Calculated properties

Crystal & Space group & Case & Theory & Calculated bandgap [eV] \\
\hline
AlBN2 & P3m1, trigonal & (0001) in-plane biaxial strain of -3.6% & GW (G0W0@PBE) & 5.0 \\